* the first transition state in the aqueous cleavage of the Si-O bond of Si(OH)3-OSi(OH)F2 (a cluster model of SiO2) by HF with H3O⁺, 3 further explicit waters, etchant at 1 mol/L, its parts already together, associative path; at this point: Si-F forms and 2 H transfers: ωB97M-V/SMD//B3LYP-D4 Wiberg index of the scissile Si–O bond to the leaving group 0.67, IAO-derived charge of the silicon center 1.94 e, IAO charge q(O) of the leaving atom -1.02 e, Si-F WBO (bond being formed) 0.21
* third transition state in the aqueous cleavage of the Si-O bond of Si(OH)2-O in the ring Si(OH)2O(SiH2O) (a cluster model of strained SiO2) by water, 3 further explicit waters, in pure water, associative path; at this point: Si-O breaks: ωB97M-V/SMD//B3LYP-D4 Wiberg index of the scissile Si–O bond to the leaving group 0.24, IAO-derived charge of the silicon center 1.89 e, IAO charge q(O) of the leaving atom -1.14 e
* the fourth transition state in the aqueous cleavage of the Si-O bond of Si(NH2)3-OSiH3 (a cluster model of silicon oxynitride) by HF, 3 further explicit waters, etchant at 1 mol/L, associative path; at this point: Si-O breaks: ωB97M-V/SMD//B3LYP-D4 Wiberg index of the scissile Si–O bond to the leaving group 0.06, IAO-derived charge of the silicon center 1.85 e, IAO charge q(O) of the leaving atom -1.06 e
* third transition state in the aqueous cleavage of the Si-O bond of Si(OH)F2-OSi(OH)3 (a cluster model of SiO2) by F⁻, 3 further explicit waters, etchant at 1 mol/L, associative path; at this point: Si-O breaks and 3 H transfers: ωB97M-V/SMD//B3LYP-D4 Wiberg index of the scissile Si–O bond to the leaving group 0.46, IAO-derived charge of the silicon center 1.92 e, IAO charge q(O) of the leaving atom -1.00 e
* second transition state in the aqueous cleavage of the Si-O bond of Si(OSiH3)2(CH3)-OSiH3 (a cluster model of a low-k organosilicate) by water (helped by H2SO4), 3 further explicit waters, etchant at 1 mol/L, its parts already together, associative path; at this point: Si-O breaks and H transfer: ωB97M-V/SMD//B3LYP-D4 Wiberg index of the scissile Si–O bond to the leaving group 0.20, IAO-derived charge of the silicon center 1.78 e, IAO charge q(O) of the leaving atom -0.86 e
* third transition state in the aqueous cleavage of the Si-O bond of Si(OH)2F-OSiH3 (a cluster model of SiO2) by acetic acid, 3 further explicit waters, etchant at 1 mol/L, associative path; at this point: Si-O breaks: ωB97M-V/SMD//B3LYP-D4 Wiberg index of the scissile Si–O bond to the leaving group 0.21, IAO-derived charge of the silicon center 1.95 e, IAO charge q(O) of the leaving atom -0.86 e
* third transition state in the aqueous cleavage of the Si-O bond of Si(OH)F2-OSiH3 (a cluster model of SiO2) by water (helped by acetic acid), 3 further explicit waters, etchant at 1 mol/L, associative path; at this point: H transfer: ωB97M-V/SMD//B3LYP-D4 Wiberg index of the scissile Si–O bond to the leaving group 0.42, IAO-derived charge of the silicon center 1.97 e, IAO charge q(O) of the leaving atom -0.89 e
* the fourth transition state in the aqueous cleavage of the Si-O bond of Si(OSiH3)2Cl-OSiH3 (a cluster model of SiO2) by water, 3 further explicit waters, in pure water, associative path; at this point: Si-O breaks: ωB97M-V/SMD//B3LYP-D4 Wiberg index of the scissile Si–O bond to the leaving group 0.23, IAO-derived charge of the silicon center 1.75 e, IAO charge q(O) of the leaving atom -0.86 e
* intermediate in the aqueous cleavage of the Si-O bond of Si((CH2)3NH2)(OH)2-OSiH3 (a cluster model of a low-k film or a silane's monolayer) by HF2⁻, 3 further explicit waters, etchant at 1 mol/L, associative path; at this point: adduct: ωB97M-V/SMD//B3LYP-D4 Wiberg index of the scissile Si–O bond to the leaving group 0.48, IAO-derived charge of the silicon center 1.80 e, IAO charge q(O) of the leaving atom -1.03 e, Wiberg index of the Si–F bond just formed 0.45
* first intermediate in the aqueous cleavage of the Si-O bond of Si(OH)2(O⁻)-OSiH3 (a cluster model of SiO2 in an alkali) by HF with H3O⁺, 3 further explicit waters, etchant at 1 mol/L, its parts already together, associative path; at this point: adduct: ωB97M-V/SMD//B3LYP-D4 Wiberg index of the scissile Si–O bond to the leaving group 0.51, IAO-derived charge of the silicon center 1.91 e, IAO charge q(O) of the leaving atom -0.99 e, Wiberg index of the Si–F bond just formed 0.48
* second transition state (TS2) in the mechanism by which NH$_{3}$ cleaves the Si–O bond of SiF$_{3}$-OSi(OH)$_{3}$ (a cluster representing SiO$_{2}$) in water, 3 further explicit waters, etchant at 1 mol/L, associative path; at this point: Si-O forms: ωB97M-V/SMD//B3LYP-D4 Wiberg index of the scissile Si–O bond to the leaving group 0.65, IAO-derived charge of the silicon center 2.00 e, IAO charge q(O) of the leaving atom -1.03 e, Si-O WBO (bond being formed) 0.09
* second transition state in the aqueous cleavage of the Si-O bond of Si(OH)-O at a bridgehead of the cage Si(OSiH2O)3SiH (a cluster model of SiO2) by HF2⁻, 3 further explicit waters, etchant at 1 mol/L, associative path; at this point: Si-O breaks and H transfer: ωB97M-V/SMD//B3LYP-D4 Wiberg index of the scissile Si–O bond to the leaving group 0.34, IAO-derived charge of the silicon center 1.92 e, IAO charge q(O) of the leaving atom -0.90 e
* second transition state in the aqueous cleavage of the Si-O bond of Si(OSiH3)3-OH (a cluster model of SiO2) by acetic acid, 3 further explicit waters, etchant at 1 mol/L, associative path; at this point: Si-O breaks: ωB97M-V/SMD//B3LYP-D4 Wiberg index of the scissile Si–O bond to the leaving group 0.20, IAO-derived charge of the silicon center 1.90 e, IAO charge q(O) of the leaving atom -0.73 e
* the first transition state in the aqueous cleavage of the Si-O bond of SiF3-OSiH3 (a cluster model of SiO2) by HF with HCl, 3 further explicit waters, etchant at 1 mol/L, its parts already together, associative path; at this point: Si-F forms and H transfer: ωB97M-V/SMD//B3LYP-D4 Wiberg index of the scissile Si–O bond to the leaving group 0.78, IAO-derived charge of the silicon center 2.09 e, IAO charge q(O) of the leaving atom -1.02 e, Si-F WBO (bond being formed) 0.18
* intermediate in the aqueous cleavage of the Si-O bond of Si(CH3)2F-OSiH3 (a cluster model of a low-k organosilicate) by HF, 3 further explicit waters, etchant at 1 mol/L, associative path; at this point: adduct: ωB97M-V/SMD//B3LYP-D4 Wiberg index of the scissile Si–O bond to the leaving group 0.66, IAO-derived charge of the silicon center 1.74 e, IAO charge q(O) of the leaving atom -0.99 e
* second intermediate in the aqueous cleavage of the Si-O bond of Si(CH3)(OH)2-OSiH3 (a cluster model of a low-k organosilicate) by water (helped by H2SO4), 3 further explicit waters, etchant at 1 mol/L, its parts already together, associative path; at this point: adduct: ωB97M-V/SMD//B3LYP-D4 Wiberg index of the scissile Si–O bond to the leaving group 0.36, IAO-derived charge of the silicon center 1.78 e, IAO charge q(O) of the leaving atom -0.85 e